Calculated properties

Compound & Space group & Case & Method & Remark & Result \\
\hline
AuPdRhZr & Pmmm, no. 47 & - & LDA & - & density of states within about 0.2 eV of the Fermi level 0.200 states/eV per atom; mean Fermi velocity 3.562 10⁵ m/s \\
Au$_2$GaY$_3$ & P4/mmm, no. 123 & +0.75% [100] uniaxial strain & MACE-MPA-0 (machine-learned potential) & - & volume 23 Å³ per atom \\
PtS$_5$Se$_5$Ti$_4$ & P3m1, no. 156 & - & LDA & - & density of states within about 0.4 eV of the Fermi level 0.346 states/eV per atom \\
CuSe & Pmmn, no. 59 & - & r2SCAN+D3(BJ) & doubtful & mean Fermi velocity 5.127 10⁵ m/s \\
Ga3AlNAs3 & P3m1 & - & optB88-vdW & - & computed band gap 0.0 eV \\
PtS & P4$_2$/m, no. 84 & - & HSE & - & lowest optical phonon at the zone centre (negative if imaginary) 85.44 cm⁻¹ \\
KLi$_2$NaTe$_2$ & P4mm, no. 99 & - & PET-MAD-S 1.6 (machine-learned potential) & - & bulk modulus 23 GPa \\
Al$_3$Ga$_2$P$_5$ & R3m, no. 160 & - & GGA-PBEsol & - & static permittivity 11 \\
Sr2NiCuSb2 & P-6m2 & +1.2% biaxial strain in the (0001) plane & r2SCAN+rVV10 & - & density of states within about 0.2 eV of the Fermi level 0.618 states/eV per atom; energy relative to the unstrained cell 3.691 meV/atom; mean in-plane stress, positive in tension 1.802 GPa \\
BaOTeZn & P6$_3$mc, no. 186 & - & PBEsol+U & - & mean electron mass 0.18 electron masses \\
O$_6$PbPtW & P312, no. 149 & - & LDA & - & volume 14 Å³ per atom \\
Ag$_2$CaSe$_2$ & P$\bar{3}$m1, no. 164 & - & SCAN+rVV10 & - & computed band gap 0.9 eV \\
Mg$_3$S$_3$Se$_2$Zn$_2$ & Cm, no. 8 & - & optB88-vdW+U & - & mean electron mass 0.20 electron masses \\
TiMnTe4 & P-3m1 & - & HSE & - & density of states within about 0.2 eV of the Fermi level 0.382 states/eV per atom; spin polarisation near the Fermi level 70.20 %; largest spin moment on one atom 3.984 μB \\
Hf2Ta3WC6 & P-3m1 & - & SCAN & doubtful: it includes the strain energy of another functional's geometry & energy of formation -0.6 eV per atom \\
SrMg2P2O8 & P-3 & - & r²SCAN & - & computed band gap 5.5 eV \\